1. reactant complex of the gas-phase oxidative addition CuCp + SiH2Cl2 → Cu(SiH2Cl)CpCl, singlet: ωB97X-D3(BJ) ΔS with respect to the free reactants at 298 K and 1 bar -144.3 J/(mol K), r_Cu–H (extra reactant–reactant bond) 1.54 angstrom, Mayer bond order of the extra copper–hydrogen bond connecting the two reactant fragments 0.47, sum of Hirshfeld charges on the atoms of the first reactant 0.08 e
2. entrance-channel complex of the gas-phase RuH2(PF3)3 + SiH2Cl2 → RuH3(SiHCl2)(PF3)3 oxidative addition, singlet: ωB97X-D3(BJ) ΔS with respect to the free reactants at 298 K and 1 bar -180.0 J/(mol K), r_Ru–Cl (extra reactant–reactant bond) 2.53 angstrom, Mayer bond order of the extra ruthenium–chlorine bond connecting the two reactant fragments 0.42, sum of Hirshfeld charges on the atoms of the first reactant -0.10 e
3. entrance-channel complex of the gas-phase Pt(CH3)Cl(CO)2 + Al(CH3)3 → Pt(CH3)2(CO)2 + Al(CH3)2Cl exchange reaction, singlet: ωB97X-D3(BJ) ΔS with respect to the free reactants at 298 K and 1 bar -171.1 J/(mol K), sum of Hirshfeld charges on the atoms of the first reactant 0.33 e